{"formula": "Sn2Pb2HgS5", "sg": "Cm", "xc": "DFT (PBEsol)", "volume per atom [Å³ per atom]": 24}
{"formula": "TiMnTe8", "sg": "P422", "xc": "DFT (PBEsol)", "volume per atom [Å³ per atom]": 28}
{"formula": "SrCaZn4Al4N8", "sg": "P1", "xc": "SevenNet-0 (machine-learned potential)", "volume per atom [Å³ per atom]": 12}
{"formula": "Cd2SnSe3S", "sg": "Cm", "case": "uniaxial [001] strain of +1.2%", "xc": "DFT (r2SCAN)", "volume per atom [Å³ per atom]": 29}
{"formula": "C18H8O4", "sg": "P2_1/c", "xc": "SevenNet-0+D3(BJ) (machine-learned potential)", "volume per atom [Å³ per atom]": 10}
{"formula": "BaPd2Si", "sg": "Pmmn", "xc": "DFT (r2SCAN)", "volume per atom [Å³ per atom]": 23}
{"formula": "MnFe3Ni12", "sg": "P4/mmm", "case": "uniaxial [110] strain of -0.5%", "xc": "MEAM (force field)", "volume per atom [Å³ per atom]": 11}
{"formula": "α-KrF2", "case": "external pressure of 2 GPa", "xc": "SevenNet-l3i5+D3(BJ) (machine-learned potential)", "volume per atom [Å³ per atom]": 18}